DFT results

Ba2ZrNbO6 (No. 123) was studied in PW91, where its mean density of states in a window of roughly ±0.4 eV centred on EF equals 0.196 states/eV per atom. Na (Im-3m) was studied in revPBE+D3, where its mean density of states in a window of roughly ±0.4 eV centred on EF equals 0.485 states/eV per atom.